GAM predicts that hexagonal AsC$_{2}$GaTi$_{4}$ (#187) (remark: doubtful: it includes the strain energy of another functional's geometry) has a ΔE$_{f}$ of -0.44 eV atom⁻¹. DFT-PBEsol predicts that rhombohedral Ge$_{4}$MoRu$_{3}$ (#146) has a ΔE$_{f}$ of -0.27 eV atom⁻¹. TM predicts that Hf2O (Pnnm) (remark: doubtful: it includes the strain energy of another functional's geometry) has a ΔE$_{f}$ of -1.88 eV atom⁻¹. DFT-r2SCAN gives kotulskite (PdTe) a ΔE$_{f}$ of -0.35 eV atom⁻¹. As measured, it has a formation enthalpy of -9 kcal/mol (298 K). MS-PBEl predicts that rhombohedral Hg$_{3}$MgSeTe$_{3}$ (#160) (remark: doubtful: it includes the strain energy of another functional's geometry) has a ΔE$_{f}$ of -0.38 eV atom⁻¹. DFT-r2SCAN predicts that monoclinic CuGa$_{3}$In (#11) has a ΔE$_{f}$ of 0.02 eV atom⁻¹. DFT-r2SCAN predicts that orthorhombic Cl$_{2}$O$_{4}$PbSb$_{2}$Sn (#38) (remark: doubtful: it includes the strain energy of another functional's geometry) has a ΔE$_{f}$ of -1.42 eV atom⁻¹. DFT-r2SCAN gives Ag2V3S6Te (P-62m) a ΔE$_{f}$ of -0.85 eV atom⁻¹.